Calculated properties

Calculations on an H atom (neighbours Ga at 1.60 Å (which has 3 O), Zn at 1.82 Å (3 O); nearest O at 2.64 and 2.66 Å) at an O vacancy holding one H (charge 0; as H on metal; the missing O was bonded to 2 Ga and 1 Zn; nearest metals Zn at 1.6 Å, Ga at 2.0 Å, Ga at 2.6 Å, Ga at 3.2 Å and Zn at 3.2 Å) in amorphous Ga-Zn oxide (Ga:Zn = 1:2) with HSE06 on r2SCAN geometries (remark: a learned potential made the glass; it may ionize in a larger cell; this form is never the stable one in HSE06) yield a net s spin on the atom (in its PAW sphere) of 0.001 electrons.